## monoclinic C<sub>3</sub>IN (#11)
HSE06+D3 results
minimum first-shell coordination distance d<sub>min</sub> of C: 1.160 Å
maximum first-shell C–neighbour separation r<sub>max</sub>: 1.356 Å